{"formula": "hexagonal Ba2Sr2Pt2AuZn", "sg": "P-6m2", "case": "SL with (m, n) = (2, 2)", "xc": "PBEsol", "energy of formation [eV/atom]": -0.55}
{"formula": "trigonal Hg3ZnSeSTe2", "sg": "P3m1", "case": "SL with (m, n) = (3, 3)", "xc": "r2SCAN", "volume [Å³/atom]": 29.9}
{"formula": "rhombohedral SrNiAu2", "sg": "R3m", "xc": "PET-OMat-S (machine-learned potential)", "elastic constant C44 [GPa]": 14.31, "highest zone-centre vibration of the computed cell [cm⁻¹]": 186.5, "Poisson's ratio (Hill average)": 0.340, "longitudinal speed of sound in a polycrystal [km/s]": 2.919, "transverse speed of sound in a polycrystal [km/s]": 1.439, "elastic Debye temperature [K]": 169.4}
{"formula": "triclinic Fe3CuBi2Sb2Te4", "sg": "P1", "case": "SL with (m, n) = (2, 2)", "xc": "SevenNet-0 (machine-learned potential)", "remark": "not the ground state; doubtful: it relaxed to a cell whose proportions differ from the given one's by over 8%", "volume [Å³/atom]": 31.4}